Computed values

Compound; Symmetry; System; Theory; Result
indium arsenide; P3m1; neutral In vacancy, As-rich limit, 36-atom supercell; PET-OMat-S+D3(BJ) (machine-learned potential); ΔE_f 2.7 eV
Janus SnSSe; -; substitutional P on the Se site, doped with 25% phosphorus and biaxially strained by +0.75% in the (0001) plane; PBE+D3(BJ); "c-axis lattice parameter 5.459 angstrom; mean dopant–neighbour distance over the 3 closest atoms 2.597 angstrom; relative change in volume per atom -6.975 %"
TiCrS2; P-3m1; (10-10) slab, 11.7 Å thick; PET-OMat-S (machine-learned potential); surface formation energy 0.6 J/m²
In3AsP2; P4mm; (110) slab, 11.3 Å thick; PET-OMat-S (machine-learned potential); surface formation energy 0.3 J/m²